Computed values

crystal; symmetry; case; method; result
Zr2InAl; P4/mmm; -; HSE06; "DOS near EF (about ±0.2 eV) 0.551 states/eV per atom; mean Fermi velocity ⟨vF⟩ 4.859 10⁵ m/s"
Co6FeMn5(0 1 0) slab; Cmmm, no. 65; thickness t = 17.9 Å; r²SCAN+rVV10; "DOS near EF (about ±0.2 eV) 0.707 states/eV per atom; spin polarization near the Fermi level 50.22 %; maximum local spin moment 3.661 Bohr magnetons"